rigid-ion Morse (force field) run on ecandrewsite (ZnTiO3), +2.25% uniaxial strain along [0001] finished: energy relative to the unstrained cell = 3.956 meV/atom, uniaxial stress, positive in tension = 5.379 GPa
MACE-MPA-0 (machine-learned potential) run on Mg2LaSc3Zr2O2 in Fmmm finished: elastic Debye temperature = 411.6 K
DFT-LDA run on PtPdSi4 in P4/mmm finished: volume = 16 Å³ per atom
DFT (PBEsol) run on Y3CuZn2 in P-3m1, on the lattice of Y3AuZn2 finished: density of states within about 0.2 eV of the Fermi level = 1.039 states/eV per atom, Drude plasma energy (mean over directions) = 3.152 eV, Drude plasma energy (in the basal plane) = 3.360 eV, Drude plasma energy (along c) = 2.687 eV, resistivity times mean free path, ρλ (mean over directions) = 17.56 10⁻¹⁶ Ω m², resistivity times mean free path, ρλ (in the basal plane) = 15.76 10⁻¹⁶ Ω m²
HSE06 hybrid DFT run on Cd4ZnSeTe4 in I-4m2, -0.75% biaxial strain in the (001) plane (remark: without LO-TO splitting) finished: highest zone-center phonon frequency = 186 cm⁻¹
r2SCAN meta-GGA run on Na2AgAsO4 in I-4 finished: mean electronic relative permittivity = 3.063, long-wavelength refractive index (mean over directions) = 1.750, birefringence (extraordinary less ordinary index) = -0.040
DFT (PBEsol) run on V2Ni4Al3Ga3 in I4/mmm finished: longitudinal speed of sound in a polycrystal = 6.181 km/s, transverse speed of sound in a polycrystal = 3.234 km/s, elastic Debye temperature = 465.2 K
DFT (PBEsol) run on Rb2AuBr in Fm-3m, on the lattice of Cs2AuBr finished: calculated band gap = 3.0 eV
r2SCAN+D3(BJ) run on NaScBi2O6 in R3, +1.5% biaxial strain in the (0001) plane (remark: doubtful) finished: static dielectric constant = 23
HSE06 hybrid DFT run on TiAuZnAl in Pmmm finished: lowest optical phonon at the zone centre (negative if imaginary) = 97.83 cm⁻¹
r2SCAN meta-GGA run on AgAlTe2 in I-42d, +1.6% biaxial strain in the (110) plane, other dimensions held finished: mean distance to the nearest neighbour = 2.698 Å, shortest distance from Al to its first shell of neighbours = 2.655 Å, longest distance from Al to its first shell of neighbours = 2.662 Å
BLYP run on corundum-type Mn2O3 (remark: doubtful: it includes the strain energy of another functional's geometry) finished: formation energy = -1.7 eV per atom [experiment: Mn2O3 (cubic, Ia-3): formation enthalpy = -958 kJ/mol (298 K)]
r2SCANh run on CaGe3S4 in Pm, +2.4% biaxial strain in the (010) plane, other dimensions held finished: calculated band gap = 1.3 eV
DFT (PBEsol) run on Li2GeTe3 in Imm2 finished: formation energy = -0.5 eV per atom
HSE06+D3 run on Hf2TiS6 in P-3m1, +2% biaxial strain in the (0001) plane finished: calculated smallest direct gap = 1.396 eV, energy relative to the unstrained cell = 8.507 meV/atom, mean in-plane stress, positive in tension = 3.204 GPa
HSE06 hybrid DFT run on BaBe2P2 in P-3m1 finished: calculated band gap = 0.6 eV
DFT (PBEsol) run on MgBe2Te3 in Cc finished: bulk modulus = 50 GPa
DFT-LDA run on GePb5C2 in P3m1 finished: density of states within about 0.2 eV of the Fermi level = 0.299 states/eV per atom
HSE06 hybrid DFT run on ScRu2Ga in Fm-3m finished: density of states within about 0.2 eV of the Fermi level = 0.812 states/eV per atom, mean Fermi velocity = 4.682 10⁵ m/s
DFT (PBEsol) run on cubic CsCdCl3 in Pm-3m finished: bulk modulus = 36 GPa
HSEsol run on V3Cu in Cmmm, at 20 GPa finished: volume = 11 Å³ per atom
HSE06 hybrid DFT run on 2H-BaNiO3 in P63/mmc finished: calculated band gap = 3.2 eV
r2SCAN+SOC run on Hf2Zr2CN3 in Cmmm finished: density of states within about 0.2 eV of the Fermi level = 0.248 states/eV per atom
HSE06 hybrid DFT run on Fe3Si in Fm-3m finished: density of states within about 0.2 eV of the Fermi level = 0.665 states/eV per atom, spin polarisation near the Fermi level = -66.03 %
PBEsol+D3 run on InAl3P3As in Amm2 finished: volume = 22 Å³ per atom
DFT (PBEsol) run on CoAu2CuSn2 in Immm, -0.75% uniaxial strain along [100] (remark: not the ground state) finished: longest distance from Sn to its first shell of neighbours = 2.849 Å, mean transverse strain = 0.273 %
optB88-vdW run on LaIr3Cu2 in P6/mmm finished: density of states within about 0.2 eV of the Fermi level = 0.802 states/eV per atom
r2SCAN meta-GGA run on Mg2HfZr3In6 in I4mm finished: density of states within about 0.4 eV of the Fermi level = 0.491 states/eV per atom
HSE06 hybrid DFT run on InGa2AlAs4 in I-42m finished: calculated band gap = 1.3 eV
GW (G₀W₀@HSE06) run on K3Ta2NbO9 in P-3m1 finished: calculated band gap = 3.5 eV
r2SCAN+D3(BJ) run on Br4I3Cl in Imm2 (remark: doubtful: it relaxed to a cell whose proportions differ from the given one's by over 8%) finished: formation energy = -0.3 eV per atom
r2SCAN meta-GGA run on GaAl3PAs3 in Amm2, +3% biaxial strain in the (001) plane (remark: without LO-TO splitting) finished: highest zone-center phonon frequency = 394 cm⁻¹